DFT results

monoclinic Cd3PbSe2Te2 in No. 8, Se-site Cl (4-fold site), 1 in 8 | HSE | computed widest band gap in the vicinity of the Fermi level 1.459 eV | computed HOMO-LUMO energy gap ΔEHL 0.000 eV
tetragonal Ir3MgSb4Sr2 in No. 115, neutral Sb on the Ir site (4-fold site), 30-atom cell, from the pure elements | rev-vdW-DF2 (remark: doubtful: it includes the strain energy of another functional's geometry) | formation enthalpy 0.07 eV
rhombohedral F6GeSr in No. 166, (11-20) face, 7.1 Å film | HSEsol | ionisation energy 11.19 eV
trigonal Al3Cu2Ta3 in No. 156, (11-20) face, 8.7 Å film | GGA-PBEsol | mean density of states in a window of roughly ±0.2 eV centred on EF 0.589 states/eV per atom